DFT results

Compound, Space group, Functional, Result
CsB4C2N3, No. 15, HSE06, computed least direct gap 2.37 eV; computed band gap with spin-orbit coupling 2.35 eV
LaMg2Si2, No. 123, r2SCAN, energy of formation -0.53 eV per atom